an O vacancy near the interface of amorphous Al2O3 on monolayer MoS2, 2.1 Å into the amorphous Al2O3 from interface 1, at a site bonded to 3 Al by TASK (remark: one site in one model; one charge is only metastable; a nearby site is lower; a lower state of another sort isn't counted; includes a wider rearrangement of the stack; not converged with the cell's size; an unsure charge correction; a lower structure may be missing; the same calculation in HSE06 missed its lab check) -> transition level above valence band of monolayer MoS2 (+2/+1) 2.47 eV, transition level above valence band of monolayer MoS2 (+2/0) 2.09 eV
an O vacancy near the interface of amorphous HfO2 on monolayer MoS2, 6.1 Å into the amorphous HfO2 from interface 2, at a site bonded to 3 Hf by TASK (remark: one site in one model; one charge is only metastable; the same calculation in HSE06 missed its lab check) -> transition level above valence band of monolayer MoS2 (+1/0) 3.02 eV